Crystal & Symmetry & Theory & Result \\
\hline
Sn$_{3}$ZnO$_{7}$ & P6$_{3}$ & the study of doping limits (r2SCAN, against HSE06's band edges) & E$_{pin}$(p-type) − E$_{VBM}$ 2.02 eV; n-type doping limit (E$_{CBM}$ − E$_{F}$) 0.12 eV \\
Al$_{2}$Si$_{34}$C$_{35}$O & Pm & the study of doping limits (r2SCAN, against HSE06's band edges) & E$_{pin}$(p-type) − E$_{VBM}$ 0.75 eV; n-type doping limit (E$_{CBM}$ − E$_{F}$) 1.12 eV; lower of the n-type and p-type doping limits 0.75 eV \\
ZnBe$_{2}$Na$_{3}$P$_{3}$ & Cmcm & the study of doping limits (r2SCAN, against HSE06's band edges) & E$_{pin}$(p-type) − E$_{VBM}$ -0.36 eV; n-type doping limit (E$_{CBM}$ − E$_{F}$) -0.12 eV; larger of the n-type and p-type doping limits -0.12 eV \\
ZnCdHg$_{2}$Te$_{4}$ & I-4 & the study of doping limits (r2SCAN+rVV10, against HSE06's band edges) & E$_{pin}$(p-type) − E$_{VBM}$ -0.29 eV; n-type doping limit (E$_{CBM}$ − E$_{F}$) -0.11 eV \\
Zn3BeO4 & I-42m & the study of doping limits (r2SCAN, against HSE06's band edges) & E$_{pin}$(p-type) − E$_{VBM}$ 0.48 eV; n-type doping limit (E$_{CBM}$ − E$_{F}$) -1.01 eV \\
NaGeS$_{2}$ & P2/m & the study of doping limits (r2SCAN, against HSE06's band edges) & E$_{pin}$(p-type) − E$_{VBM}$ 0.63 eV; n-type doping limit (E$_{CBM}$ − E$_{F}$) -0.08 eV; lower of the n-type and p-type doping limits -0.08 eV \\
kyawthuite (bismuth antimonate) & - & the study of doping limits (r2SCAN, against HSE06's band edges) & E$_{pin}$(p-type) − E$_{VBM}$ 1.19 eV; n-type doping limit (E$_{CBM}$ − E$_{F}$) 0.13 eV \\
Sc$_{3}$BiO$_{6}$ & Ia-3 & the study of doping limits (r2SCAN, against HSE06's band edges) & E$_{pin}$(p-type) − E$_{VBM}$ 0.30 eV; n-type doping limit (E$_{CBM}$ − E$_{F}$) 1.40 eV \\
wurtzite BAs & P63mc & the study of doping limits (r2SCAN+rVV10, against HSE06's band edges) & E$_{pin}$(p-type) − E$_{VBM}$ -1.28 eV; n-type doping limit (E$_{CBM}$ − E$_{F}$) -0.04 eV \\
InNaGeSe$_{4}$ & I-4 & the study of doping limits (r2SCAN+rVV10, against HSE06's band edges) & E$_{pin}$(p-type) − E$_{VBM}$ 0.90 eV; n-type doping limit (E$_{CBM}$ − E$_{F}$) 0.85 eV; lower of the n-type and p-type doping limits 0.85 eV \\
ordered BaTe$_{0.5}$Se$_{0.5}$ & R-3m & the study of doping limits (r2SCAN+rVV10, against HSE06's band edges) & E$_{pin}$(p-type) − E$_{VBM}$ -0.32 eV; n-type doping limit (E$_{CBM}$ − E$_{F}$) -1.38 eV; larger of the n-type and p-type doping limits -0.32 eV \\
Ta$_{2}$SrO$_{4}$ & Pmmn & the study of doping limits (r2SCAN, against HSE06's band edges) & E$_{pin}$(p-type) − E$_{VBM}$ -1.87 eV; n-type doping limit (E$_{CBM}$ − E$_{F}$) 1.19 eV \\